DFT results

r²SCAN run on MoHfS4, two-dimensional (2D) nanosheet finished: electron work function = 6.34 eV
GGA-PBEsol run on ZrSnS2Se2, two-dimensional (2D) nanosheet finished: electron work function = 6.18 eV
revPBE run on WTiSe3Te, sheet (remark: doubtful) finished: electron work function = 5.33 eV
rev-vdW-DF2 run on AgC12, two-dimensional (2D) nanosheet (remark: doubtful) finished: electron work function = 4.43 eV
LDA run on Sn2VSe6, two-dimensional (2D) nanosheet, under an in-plane biaxial strain of +3% finished: electron work function = 5.93 eV
HSE06 run on SnZrBi2Br2, two-dimensional (2D) nanosheet (remark: doubtful: this k-mesh is coarse for a metal) finished: electron work function = 4.59 eV
r²SCAN run on MoZrTiS6, sheet finished: electron work function = 5.93 eV
PW91 run on GeBiInTe4, two-dimensional (2D) nanosheet, uniaxial Δa/a_0 = +2.4%, with a the shortest lattice vector (remark: doubtful) finished: electron work function = 5.02 eV
rSCAN run on NbTe2, two-dimensional (2D) nanosheet, under an in-plane biaxial strain of +1.2% finished: electron work function = 5.26 eV
PBEsol+SOC run on TaSnS4, sheet finished: electron work function = 5.53 eV
GGA-PBEsol run on Sc2Sn2S5, sheet, on the lattice of Sc2Ge2S5 finished: electron work function = 5.90 eV
WC run on HfZrNbSe6, two-dimensional (2D) nanosheet, under an in-plane biaxial strain of +0.75% finished: electron work function = 5.23 eV